Calculated properties

- CuAlTeS (Cc, no. 9): r2SCAN formation energy -0.66 eV/atom
- CsGeTaS5 (P-1, no. 2), elements: metals: r2SCAN energy of the cheapest swap of two unlike atoms 1.28 eV
- K2NiF4-type Sr2TiO4: r²SCAN+U net magnetic moment 0.00 μB/atom
- MgBeSn2P4 (I-4, no. 82): r²SCAN+rVV10 net magnetic moment 0.00 μB/atom
- Ca2NF (R-3m, no. 166): HSE06 formation energy -2.07 eV/atom
- YPtAs (P63/mmc, no. 194): r2SCAN volume 20.2 Å³/atom
- ThZr3N (P21), no spin: r2SCAN volume 21.4 Å³/atom
- La16Pd15AuSb32 (I-42m, no. 121): r²SCAN+rVV10 volume 25.6 Å³/atom
- Sn16(AsF3)(BF4)7F25 (Cm): r²SCAN+rVV10 formation energy -2.68 eV/atom
- Zr3Mn2Ga6 (Pmmn), (011) surface, slab: large: learned potential, on a structure that it relaxed and DFT didn't adsorption energy of N by a learned potential, on a structure that it relaxed and DFT didn't -0.75 eV, adsorption energy of O by a learned potential, on a structure that it relaxed and DFT didn't -1.25 eV, adsorption energy of N less that of O by a learned potential, on a structure that it relaxed and DFT didn't 0.49 eV
- Zr8ON2 (C2/m): r²SCAN+rVV10 net magnetic moment 0.00 μB/atom
- MgNb2O6 (Pbcn, no. 60), gap: HSE06, wavelength: 589, thickness: 500: r²SCAN with independent particles and HSE06's gap, at long wavelengths long-wave refractive index by independent particles 2.13, long-wave birefringence by independent particles 0.102